First-principles data

SiO₂ (amorphous, surface OH: 4.1 nm⁻²), band of the symmetric C-H stretch of CH3 bonded to C (mixed with the antisymmetric C-H stretch of CH2 bonded to C and N; one mode per cell) at the reacting site after the step (O)2Hf(NEtMe)2* + H2O → (O)2Hf(NEtMe)(OH)* + HNEtMe (earlier: Hf(NEtMe)4 binds at O-H and loses NEtMe as HNEtMe, then the grafted group loses NEtMe as HNEtMe to another O-H), 1.5 nm² per periodic cell
functional: r2SCAN+rVV10
remark: such values missed their lab check in r2SCAN+rVV10; one small patch, and a learned potential made the glass; the product may have lower forms
harmonic wavenumber: 3022 cm-1
anharmonic wavenumber (Morse estimate): 2891 cm-1

C-type Sc₂O₃, interstitial W, Δμi = 0 for all elements, relative to the elemental phases
functional: rev-vdW-DF2 with HSE06 band edges
remark: a lower state may be missing; not checked against measurements
formation energy with Fermi level in mid gap: 4.92 eV
most stable charge with Fermi level in mid gap: 1 e

formation of HCO* and OH* from HCOOH* on iridium (211) precovered with CO at an areal density of 9.1 × 10¹⁴ cm⁻², slab cell with a surface area of 1.09 nm²
functional: rev-vdW-DF2
C-O distance in the transition state (breaking bond): 1.83 Å
magnitude of the transition state's imaginary frequency (rigid slab): 258 cm-1
net Bader charge on the adsorbate in the transition state: -0.34 e
zero-point correction to the forward barrier: -0.11 eV

bare a-InGaZnO₄, surface Zn atom (bonded to 3 O, and to N of the adsorbate; 1.0 Å below the adsorbate-free surface's top heavy atom) beside the adsorbed product of the step Hf(NMe2)3* → Hf(NMe2)2* + NMe2* (earlier: Hf(NMe2)4 dissociates at its bond to NMe2), coverage = 0.86/nm2
functional: HSE06 ΔSCF on r2SCAN+rVV10 geometries
remark: its lab check passed, but had no case like this; one small patch, and a learned potential made the glass; the product may have lower forms
core-level Zn 2p3/2 binding-energy shift (relative to the substrate's own line): 0.37 eV

InMe3 adsorbed on bare amorphous HfO2, 0.84 intact molecules per nm²
functional: rev-vdW-DF2//r2SCAN+rVV10
remark: not checked against measurements; one small patch, and a learned potential made the glass; at best metastable, as a reacted form is lower in r2SCAN+rVV10
adsorption energy (negative if bound): -1.34 eV

AlN (0001) face with adsorbed fluorine (F/top-layer Al atomic ratio = 0.75), intact adsorbed acetylacetone (enol), coverage = 1.00/nm2
functional: r2SCAN on r2SCAN+rVV10 geometries
remark: the slab has an unscreened polarization field; a bond of the surface opens
shift of the vacuum level by the adsorbate (relative to the adsorbate-free surface): -0.65 eV

bare Al(111) surface, Cl atom (in Cl5Si2; bonded to Si, and to Al of the surface) of reacted Si2Cl6 (split into Cl5Si2 (on Al) and Cl (on Al)), coverage = 0.91/nm2
functional: r2SCAN ΔSCF on r2SCAN+rVV10 geometries
remark: its lab check passed, but had no case like this; other products may be lower
core-level Cl 2p3/2 binding energy (from the Fermi level, calibrated to one measured line): 199.40 eV

gaseous Mo(EtCp)2, name: bis(ethylcyclopentadienyl)molybdenum
functional: G0W0@ωB97X-D3(BJ)//ωB97X-D3(BJ)
remark: not checked against measurements
binding energy of occupied level 7 (counted from the highest, with levels of like energy grouped): 9.2 eV
binding energy of occupied level 8 (counted from the highest, with levels of like energy grouped): 9.4 eV
binding energy of occupied level 9 (counted from the highest, with levels of like energy grouped): 9.6 eV
binding energy of occupied level 10 (counted from the highest, with levels of like energy grouped): 12.0 eV
binding energy of occupied level 11 (counted from the highest, with levels of like energy grouped): 12.3 eV
binding energy of occupied level 12 (counted from the highest, with levels of like energy grouped): 12.5 eV

monolayer SiTe in the SnS structure, fixed-lattice homogeneous switching
functional: HSE06 on r2SCAN+rVV10 geometries
remark: not checked against measurements; not at this method's own saddle
switching barrier: 120.90 meV per 4-atom cell

hexagonal Ru [P6₃/mmc], W solute atom at the (0001) surface, stepped (01-19), unreconstructed, step type: A (close-packed, square microfacet), step sequence: alternating A/B, avg. terrace width: 10.5 Å, W line density: 1 per 8.1 Å of step
functional: RPBE on rescaled PBEsol geometries
remark: the same calculation in r2SCAN+rVV10 missed its lab check
binding energy to the step (from its best terrace site to its best step site, positive if it gathers at steps): 0.26 eV
change in the step energy per length (on moving the W from the terrace to the step): -32 meV/Å
log10 of the ratio of its best step site's occupancy to its best terrace site's (dilute Boltzmann estimate at 25 °C): 4.4
log10 of the ratio of its best step site's occupancy to its best terrace site's (dilute Boltzmann estimate at 200 °C): 2.7
log10 of the ratio of its best step site's occupancy to its best terrace site's (dilute Boltzmann estimate at 400 °C): 1.9

pristine Ge(100) in the p(2×2) buckled-dimer reconstruction after an uptake of 3.1 Br atoms nm⁻², recoil ejection of Br from the surface, primary knock-on atom Br in the topmost position, 1 Br–Ge bond to the slab, directed along the normal toward vacuum, 1.28 nm² cell, 0 K
functional: r2SCAN molecular dynamics
remark: this method missed its lab check on differences between elements' cohesive energies; from the kinematics of one elastic head-on hit from behind, so not a sputtering threshold
minimum He ion energy to give the threshold recoil: 20.8 eV
minimum Ne ion energy to give the threshold recoil: 5.87 eV
minimum Ar ion energy to give the threshold recoil: 4.25 eV
minimum Kr ion energy to give the threshold recoil: 3.78 eV
minimum Xe ion energy to give the threshold recoil: 4.02 eV
minimum electron energy to give the threshold recoil: 123 keV

c-Si, Sb–S defect pair (Sb_{Si}–S_{Si}), net spin moment: 0 μB for charge +1, 1 μB for charge 0
functional: HISS + one-dimensional multiphonon theory with HSE06 coupling
remark: it has rearranged away from the named sites; depends on the cell's size; from an extrapolated curve; near or past the s-wave limit, so it only shows fast capture; depends on where the coupling is taken; such values missed their lab check badly, and real capture can be far faster
direct multiphonon capture cross-section at 300 K (electron capture at charge +1): 2.2e-13 cm²